Simulation summary

## AgCuGeS3 (space group Cm)
GGA-PBE results
density: 4.502 g/cm³
mean distance to the nearest neighbour: 2.314 Å
lattice constant a: 12.84 Å
lattice constant b: 3.865 Å
lattice constant c: 5.616 Å
β of the conventional cell: 115.8 °

## HgF2 (space group P42/mnm)
GGA-PBEsol results
density: 7.740 g/cm³